First-principles data

amorphous form of InGaZnO4, O atom (bonded to 4 Zn; 2.58 Å from the defect) at an O vacancy holding one H (charge +1; as H on metal; the missing O was bonded to 1 Ga and 2 Zn; nearest metals Zn at 1.9 Å, Zn at 2.1 Å, Ga at 2.1 Å, Zn at 2.8 Å and In at 3.3 Å)
functional: DFT-r2SCAN
remark: such values missed their lab check; a learned potential made the glass; includes a lasting rearrangement of the glass
quadrupole coupling C_Q of ¹⁷O: -1.93 MHz
field-gradient asymmetry η: 0.45